crystal, symmetry, theory, formation energy [eV per atom]
IrNiCu3Al5, P4mm, r2SCAN+rVV10, -0.47